Simulation summary

crystal & space group & method & bulk modulus [GPa] \\
\hline
SnSO4 & Pnma & r2SCAN+rVV10 & 30 \\
Ba2Mg3In5 & P-4m2 & r2SCAN meta-GGA & 38 \\
V2MoRe & Fm-3m & r2SCAN meta-GGA & 273 \\
orthorhombic CoO3Tb & - & r2SCAN+rVV10 & 228 \\
Ta5Si3N & P63/mcm & DFT (PBEsol) & 241 \\
monoclinic AsBi7O48Ru16 & Cm & r2SCAN meta-GGA & 124 \\
monoclinic Ag2CdS3SeSn & Pc & r2SCAN meta-GGA & 54 \\
monoclinic Cu6La6O17 & C2/m & r2SCAN+rVV10 & 132 \\